Simulation summary

| formula | space group | system | theory | remark | result |
|---|---|---|---|---|---|
| bare Si(100) in the p(2×2) buckled-dimer reconstruction | - | C atom (bonded to H, 2 C and Pt) of intact adsorbed Pt(MeCp)Me3, coverage 0.85 per nm² | r2SCAN ΔSCF on r2SCAN+rVV10 geometries | not checked against measurements; partly dissociated, with a bond stretched by over 18%; at best metastable, as a reacted form is lower | initial-state part of the C 1s shift (relative to C bonded to H, 2 C and Pt in gaseous Pt(MeCp)Me3, 1.41, 1.43 and 2.33 Å from its heavy neighbours) 0.86 eV |
| Ir(111) (clean surface) | - | C atom (in C4H10NSi; bonded to 2 H, N and C; one of 2 alike) of reacted SiH3(NEt2) (split into C4H10NSi (on Ir) and 3 × H (on Ir)), coverage 0.98 per nm² | r2SCAN ΔSCF on r2SCAN+rVV10 geometries | not checked against measurements; other products may be lower | initial-state part of the C 1s shift (relative to C bonded to 2 H, N and C in gaseous SiH3(NEt2), after adding the adsorbate-free surface's work function) 1.36 eV |
| bare TiN(100) | - | C atom (in C9H17HfN2; bonded to 3 H and N; one of 4 alike) of the adsorbed product of the step HfCp(NMe2)3 → Hf(C5H5)(NMe2)2* + NMe2*, coverage 0.86 per nm² | r2SCAN ΔSCF on r2SCAN+rVV10 geometries | not checked against measurements; the program warned about the relaxation's electronic state; the product may have lower forms | initial-state part of the C 1s shift (relative to C bonded to 3 H and N in gaseous HfCp(NMe2)3, after adding the adsorbate-free surface's work function) 0.48 eV |
| α-alumina | R3̄c, rhombohedral | C(Al)–C(Al) complex, charge -2, atom: C with 1 C at 1.31 Å and 2 O at 1.32 to 1.42 Å, part of the defect | r2SCAN ΔSCF | such values missed their lab check | initial-state part of the C 1s shift (relative to C on Al's site at charge +1) -5.52 eV |
| Ru(0001) (clean surface) | - | C atom (in C14H17Ru; bonded to 3 C and Ru; C-C 1.43 to 1.50 Å, C-Ru 2.17 Å) of the adsorbed product of the step Ru(EtCp)2 → C14H17Ru* + H* (Ru(EtCp)2 dissociates at a C-H bond of an ethyl's CH3), coverage 0.99 per nm² | r2SCAN ΔSCF on r2SCAN+rVV10 geometries | not checked against measurements; the product may have lower forms | initial-state part of the C 1s shift (relative to C bonded to 3 C and Ru in gaseous Ru(EtCp)2, after adding the adsorbate-free surface's work function) 2.21 eV |
| p(2×1)-O/Mo(110) (0.5 ML, threefold hollow) | - | C atom (in C6H15O3Si; bonded to 2 H, O and C; one of 3 alike) of reacted Si(OEt)4 (split into C6H15O3Si (on Mo and O) and C2H5O (on Mo)), coverage 0.89 per nm² | r2SCAN ΔSCF on r2SCAN+rVV10 geometries | not checked against measurements; other products may be lower | initial-state part of the C 1s shift (relative to C bonded to 2 H, O and C in gaseous Si(OEt)4, after adding the adsorbate-free surface's work function) 1.40 eV |
| bare amorphous InGaZnO4 | - | C atom (in CHO2; bonded to H and 2 O) of reacted HCOOH (split into CHO2 (on In and Zn) and H (on O)), coverage 0.86 per nm² | r2SCAN ΔSCF on r2SCAN+rVV10 geometries | not checked against measurements; one small patch, and a learned potential made the glass; other products may be lower | initial-state part of the C 1s shift (relative to C bonded to H and 2 O in gaseous HCOOH) 1.13 eV |
| OH-terminated amorphous SiO₂ (4.1 OH nm⁻²) | - | C atom (in a molecule with no bond to the surface; bonded to H and 2 O) of intact adsorbed HCOOH, coverage 0.69 per nm² | r2SCAN ΔSCF on r2SCAN+rVV10 geometries | not checked against measurements; one small patch, and a learned potential made the glass; the surface is metastable, as it has a lower form | initial-state part of the C 1s shift (relative to C bonded to H and 2 O in gaseous HCOOH) 0.94 eV |
| monoclinic HfO2 | P21/c | C on O's site, charge +4, on the O site with 3 Hf at 2.04 to 2.14 Å, atom: C with 2 O at 1.31 to 1.33 Å and 2 Hf at 2.38 to 2.62 Å, part of the defect | r2SCAN ΔSCF | such values missed their lab check | initial-state part of the C 1s shift (relative to interstitial C at charge +4) -2.43 eV |
| RuAl(110) (clean surface) | - | C atom (bonded to 3 H and N; one of 6 alike) of intact adsorbed SiH(NMe2)3, coverage 1.00 per nm² | r2SCAN ΔSCF on r2SCAN+rVV10 geometries | not checked against measurements; at best metastable, as a reacted form is lower | initial-state part of the C 1s shift (relative to C bonded to 3 H and N in gaseous SiH(NMe2)3, after adding the adsorbate-free surface's work function) 1.73 eV |
| adsorbate-free (100) surface of Si₀.₅Ge₀.₅ with p(2×2)-ordered tilted dimers | - | C atom (bonded to 2 O and C) of intact adsorbed acetic acid, coverage 0.82 per nm² | r2SCAN ΔSCF on r2SCAN+rVV10 geometries | not checked against measurements; one random arrangement of the alloy | initial-state part of the C 1s shift (relative to C bonded to 2 O and C in gaseous AcOH) 2.55 eV |
| Cu(111) (clean surface) | - | C atom (bonded to 2 H, N and C; one of 2 alike) of intact adsorbed ethylenediamine, coverage 1.14 per nm² | r2SCAN ΔSCF on r2SCAN+rVV10 geometries | not checked against measurements | initial-state part of the C 1s shift (relative to C bonded to 2 H, N and C in gaseous ethylenediamine, after adding the adsorbate-free surface's work function) 2.37 eV |
| SiO₂ on the (0001) and (000-1) surfaces of 4H-SiC | - | C atom (bonded to 1 C at 1.47 Å and 3 Si at 1.83 to 1.92 Å; bonded to the added C; 3.4 Å into the 4H-SiC from the interface at the C face (000-1) of 4H-SiC) at interstitial C (charge -1; spin moment 1 μB; 2.2 Å into the 4H-SiC from the interface at the C face (000-1) of 4H-SiC) in a stack | PBEsol ΔSCF on HSE06 geometries | atoms' shifts narrowly missed their lab check; one small model of the interface | initial-state part of the C 1s shift (relative to the same atom without the defect) -0.25 eV; final-state (screening) part of the C 1s shift (relative to the same atom without the defect) -0.09 eV |
| ZnO(0001) (wurtzite, hydroxylated, 5.6 bridging OH/nm²) | - | C atom (in C2F3O2; bonded to 2 O and C) of the adsorbed product of the step OH* + CF3COOH → O2CCF3* + H2O, coverage 0.92 per nm² | r2SCAN ΔSCF on r2SCAN+rVV10 geometries | not checked against measurements; the slab has an unscreened polarization field; the product may have lower forms | initial-state part of the C 1s shift (relative to C bonded to 2 O and C in gaseous CF3COOH) -1.95 eV |
| surface-hydroxylated m-ZrO₂(1̄11) (4.5 OH_br/nm²) | - | C atom (in C3H5O2; bonded to 2 O and C) of reacted EtCOOH (split into C3H5O2 (on Zr) and H (on O)), coverage 0.75 per nm² | r2SCAN ΔSCF on r2SCAN+rVV10 geometries | not checked against measurements; other products may be lower | initial-state part of the C 1s shift (relative to C bonded to 2 O and C in gaseous EtCOOH) -0.12 eV |
| W(110) (clean surface) | - | C atom (bonded to 3 H and Si; one of 3 alike) of intact adsorbed SiMe3(NMe2), coverage 0.88 per nm² | r2SCAN ΔSCF on r2SCAN+rVV10 geometries | not checked against measurements | initial-state part of the C 1s shift (relative to C bonded to 3 H and Si in gaseous SiMe3(NMe2), after adding the adsorbate-free surface's work function) 1.88 eV |
| Rh(111) (clean surface) | - | C atom (in C4H13NSi2; bonded to 3 H and Si; one of 4 alike) of reacted SiMe3(NHSiMe3) (split into C4H13NSi2 (on Rh) and 2 × CH3 (on Rh)), coverage 1.01 per nm² | r2SCAN ΔSCF on r2SCAN+rVV10 geometries | not checked against measurements; other products may be lower | initial-state part of the C 1s shift (relative to C bonded to 3 H and Si in gaseous SiMe3(NHSiMe3), after adding the adsorbate-free surface's work function) 1.62 eV |
| TaN(100) (cubic, clean, distorted) | - | C atom (bonded to 3 H and Si; one of 3 alike) of intact adsorbed SiMe3(NMe2), coverage 0.65 per nm² | r2SCAN ΔSCF on r2SCAN+rVV10 geometries | not checked against measurements; the thin slab distorts; the surface is metastable, as it has a lower form; the slab is probably too thin, so it may be 0.4 eV off; at best metastable, as a reacted form is lower | initial-state part of the C 1s shift (relative to C bonded to 3 H and Si in gaseous SiMe3(NMe2), after adding the adsorbate-free surface's work function) 1.40 eV |
| bare Pnma-NiSi(010) (shortest cell edge along b) | - | C atom (bonded to 3 H and N; one of 4 alike) of intact adsorbed SiH2(NMe2)2, coverage 0.89 per nm² | r2SCAN ΔSCF on r2SCAN+rVV10 geometries | not checked against measurements; the thin slab distorts; the surface is metastable, as it has a lower form | initial-state part of the C 1s shift (relative to C bonded to 3 H and N in gaseous SiH2(NMe2)2, after adding the adsorbate-free surface's work function) 1.41 eV |
| bare Ge(100) in the p(2×2) buckled-dimer reconstruction | - | C atom (bonded to H, O and 2 C) of intact adsorbed iPrOH, coverage 0.78 per nm² | r2SCAN ΔSCF on r2SCAN+rVV10 geometries | not checked against measurements | initial-state part of the C 1s shift (relative to C bonded to H, O and 2 C in gaseous iPrOH) 1.48 eV |
| clean (001) face of TiSi₂ in the C54 structure | - | C atom (bonded to 3 H and Si; one of 3 alike) of intact adsorbed SiMe3(NMe2), coverage 0.64 per nm² | r2SCAN ΔSCF on r2SCAN+rVV10 geometries | not checked against measurements; the thin slab distorts; the surface is metastable, as it has a lower form; a bond of the surface opens | initial-state part of the C 1s shift (relative to C bonded to 3 H and Si in gaseous SiMe3(NMe2), after adding the adsorbate-free surface's work function) 0.92 eV |
| Co(0001) (clean surface) | - | C atom (in C4H9S; bonded to 2 H and 2 C; one of 2 alike) of reacted BuSH (split into C4H9S (on Co) and H (on Co)), coverage 1.19 per nm² | r2SCAN ΔSCF on r2SCAN+rVV10 geometries | not checked against measurements; other products may be lower | initial-state part of the C 1s shift (relative to C bonded to 2 H and 2 C in gaseous BuSH, 1.52 and 1.53 Å from its heavy neighbours, after adding the adsorbate-free surface's work function) 0.74 eV |